Simulation summary

When BaPtO3 (P63/mmc) is calculated with HSE06, the me* is 0.84 m0.

We ran PBEsol on ordered Mg0.25Hg0.75Te (R3m) and found that its formation enthalpy is -0.29 eV per atom.